Calculated properties

Task: estimate the HSE06 on r²SCAN geometries result for a primary In recoil in InP (space group F-43m) (E_PKA = 17.2 eV, one run, T = 0 K, 144 atoms, CN = 4 (P), initial velocity along [-1 -0.72 0.65], 11° off the PKA→bonded neighbor vector, impact parameter b = 0.5 Å to P 2.5 Å ahead) (remark: not checked against measurements).
Answer: highest potential energy of any trajectory frame, referenced to the ideal crystal 14.30 eV

Task: estimate the r2SCAN meta-GGA result for a primary In recoil in ordered In0.5Ga0.5As (CuAu-type ordered zincblende, As_4 first-neighbour shell, 144 atoms, T = 0 K, direction [-0.52 -0.3 1] at 24° to the closest bond, passing 1.1 Å from the As atom 2.4 Å ahead, one MD run with a 17.2 eV recoil) (remark: not checked against measurements).
Answer: highest potential energy of any trajectory frame, referenced to the ideal crystal 13.95 eV

Q: What does r2SCAN meta-GGA give for a primary Al recoil in AlSb (space group F-43m) (primary knock-on atom with 4 bonds to Sb, initial kinetic energy 7.57 eV, directed along [0.34 0.92 -1], 49° from head-on with a bonded neighbor, aimed 1.1 Å wide of the Al atom 4.2 Å ahead, one 144-atom simulation at 0 K) (remark: not checked against measurements)?
A: The highest potential energy of any trajectory frame, referenced to the ideal crystal is 6.61 eV.

Task: estimate the r2SCAN meta-GGA result for a primary Si recoil in Si2N2O (sinoite, axes c < b < a, struck atom with 3 N and 1 O bonds, 200-atom supercell at 0 K, kick tilted about 3° from [001], 12° from aiming at a bonded neighbour, straight-line impact parameter 0.2 Å relative to the Si atom 4.8 Å ahead, single MD run after a 22.6 eV kick) (remark: not checked against measurements).
Answer: highest potential energy of any trajectory frame, referenced to the ideal crystal 16.39 eV

Task: estimate the r²SCAN molecular dynamics result for a primary Al recoil in AlAs (space group F-43m) (primary knock-on atom with 4 bonds to As, initial kinetic energy 10.9 eV, directed along [0.27 -0.77 1], 48° from head-on with a bonded neighbor, aimed 1.0 Å wide of the Al atom 3.9 Å ahead, one 144-atom simulation at 0 K).
Answer: excess potential energy over the defect-free crystal at t = 3.84 fs 0.49 eV, excess potential energy over the defect-free crystal at t = 5.14 fs 0.84 eV, excess potential energy over the defect-free crystal at t = 7.82 fs 1.71 eV, excess potential energy over the defect-free crystal at t = 10.64 fs 2.63 eV, excess potential energy over the defect-free crystal at t = 16.74 fs 3.50 eV and excess potential energy over the defect-free crystal at t = 24.86 fs 3.83 eV

Task: estimate the RPBE on r²SCAN geometries result for a primary F recoil in AlF3 (α-AlF3, CN = 2 (Al), 176 atoms, 0 K, knock-on ~3° from [10-10], 49° from the closest bond, miss distance 0.3 Å to the F atom 5.0 Å in front, one MD run with 29.7 eV PKA energy) (remark: not checked against measurements).
Answer: highest potential energy of any trajectory frame, referenced to the ideal crystal 22.26 eV

Q: What does r²SCAN molecular dynamics give for a primary O recoil in InGaZnO4 (layered, Ga/Zn-ordered structure, axes b < a < c, bonded to 2 Ga and 2 Zn, 182-atom cell at 0 K, kicked about 3° off the line of one of its bonds, towards that neighbour, 3° from pointing at a bonded neighbour, 82° from the c axis, on a line that passes 0.1 Å from the Ga atom 1.9 Å ahead, one trajectory after a recoil of 35.7 eV) (remark: may be off, as a trajectory didn't conserve energy well)?
A: The excess potential energy over the defect-free crystal at t = 27.52 fs is 9.20 eV, the excess potential energy over the defect-free crystal at t = 41.48 fs is 19.81 eV, the excess potential energy over the defect-free crystal at t = 63.49 fs is 20.09 eV, the excess potential energy over the defect-free crystal at t = 95.24 fs is 24.61 eV, the excess potential energy over the defect-free crystal at t = 140.24 fs is 23.13 eV and the excess potential energy over the defect-free crystal at t = 207.74 fs is 20.14 eV.

Task: estimate the r2SCAN meta-GGA result for a primary S recoil in MoS2 (2H, bonded to 3 Mo, 150 atoms at 0 K, r2SCAN+rVV10 lattice, kick [0.8 -1 0.2 -0.14], 60° off bond, 1.4 Å impact parameter with the S atom 2.8 Å ahead, one run after a 13.1 eV kick) (remark: not checked against measurements).
Answer: highest potential energy of any trajectory frame, referenced to the ideal crystal 10.50 eV

Task: estimate the HSE06 on r²SCAN geometries result for a primary P recoil in GaP (space group F-43m) (primary knock-on atom with 4 bonds to Ga, initial kinetic energy 20.6 eV, directed along [-0.08 -1 -0.75], 33° from head-on with a bonded neighbor, aimed 0.6 Å wide of the P atom 3.8 Å ahead, one 144-atom simulation at 0 K) (remark: not checked against measurements).
Answer: highest potential energy of any trajectory frame, referenced to the ideal crystal 16.73 eV

Q: What does r²SCAN molecular dynamics give for a primary Se recoil in WSe2 (2H, bonded to 3 W, 150 atoms at 0 K, r2SCAN+rVV10 lattice, kick [0.7 0.3 -1 0.48], 31° off bond, 0.9 Å impact parameter with the Se atom 4.6 Å ahead, one run after a 67.5 eV kick)?
A: The excess potential energy over the defect-free crystal at t = 61.02 fs is 24.64 eV, the excess potential energy over the defect-free crystal at t = 93.95 fs is 40.06 eV, the excess potential energy over the defect-free crystal at t = 140.2 fs is 49.95 eV, the excess potential energy over the defect-free crystal at t = 206.88 fs is 43.86 eV, the excess potential energy over the defect-free crystal at t = 308.22 fs is 40.93 eV and the excess potential energy over the defect-free crystal at t = 463.01 fs is 33.71 eV.

Q: What does r²SCAN molecular dynamics give for a primary B recoil in BN (space group F-43m) (PKA bonded to 4 N, 184-atom supercell, T = 0 K, recoil about 3° off [111] and 3° from the direction to a bonded neighbor, impact parameter 0.1 Å with the N atom 1.6 Å ahead, single trajectory at a PKA energy of 39.1 eV)?
A: The excess potential energy over the defect-free crystal at t = 2.13 fs is 9.52 eV, the excess potential energy over the defect-free crystal at t = 3 fs is 21.28 eV, the excess potential energy over the defect-free crystal at t = 4.51 fs is 17.30 eV, the excess potential energy over the defect-free crystal at t = 6.9 fs is 10.10 eV, the excess potential energy over the defect-free crystal at t = 10.52 fs is 20.03 eV and the excess potential energy over the defect-free crystal at t = 15.48 fs is 25.32 eV.

Task: estimate the RPBE on r²SCAN geometries result for a primary Te recoil in Sb2Te3 (tetradymite structure, primary knock-on with 6 Sb bonds, 140 atoms at 0 K, r2SCAN+rVV10 cell, initial momentum along [0.09 0.91 -1 -0.23], 41° from the nearest bonded neighbour, 0.9 Å impact parameter on the Te atom 4.3 Å ahead, recoil energy 17.2 eV, single run) (remark: not checked against measurements).
Answer: highest potential energy of any trajectory frame, referenced to the ideal crystal 12.52 eV

Task: estimate the PBEsol on r²SCAN geometries result for a recoiling Hf atom in HfO2 (monoclinic baddeleyite structure, axes a < b < c, β = 99°, bonded to 7 O, 192-atom cell at 0 K, kicked along [-0.6 -0.44 1], 25° from pointing at a bonded neighbour, on a line that passes 0.9 Å from the O atom 2.0 Å ahead, one trajectory after a recoil of 17.2 eV) (remark: not checked against measurements; may be off, as a trajectory didn't conserve energy well).
Answer: highest potential energy of any trajectory frame, referenced to the ideal crystal 11.32 eV

Q: What does r²SCAN molecular dynamics give for a primary Ga recoil in GaSb (space group F-43m) (PKA bonded to 4 Sb, 144-atom supercell, T = 0 K, recoil about 3° off [111] and 3° from the direction to a bonded neighbor, impact parameter 0.1 Å with the Sb atom 2.6 Å ahead, single trajectory at a PKA energy of 14.3 eV) (remark: the pseudopotentials are a few % off in the closest collision)?
A: The excess potential energy over the defect-free crystal at t = 655.37 fs is 7.74 eV and the excess potential energy over the defect-free crystal at t = 977.87 fs is 7.75 eV.

Task: estimate the RPBE on r²SCAN geometries result for a primary Al recoil in AlN (space group P63mc) (wurtzite, coordinated by 4 N, 192-atom supercell at 0 K, recoil direction about 3° from [0001] and 3° from the direction to a bonded neighbor, impact parameter 0.1 Å with the N atom 1.9 Å ahead, single trajectory at a recoil energy of 106 eV) (remark: not checked against measurements).
Answer: highest potential energy of any trajectory frame, referenced to the ideal crystal 72.14 eV

Task: estimate the PBEsol on r²SCAN geometries result for a primary W recoil in WS2 (2H phase, S coordination 6, 150 atoms, 0 K, r2SCAN+rVV10 a and c, Miller-Bravais recoil direction [-0.32 1 -0.68 -0.47], 16° from the nearest bond, impact parameter 0.7 Å relative to the S atom 2.3 Å ahead, one trajectory, recoil energy 18.8 eV) (remark: not checked against measurements).
Answer: highest potential energy of any trajectory frame, referenced to the ideal crystal 14.54 eV